DFT results

- MnAu3Zn2 in P4/mmm: r²SCAN magnetic moment 0.73 μB/atom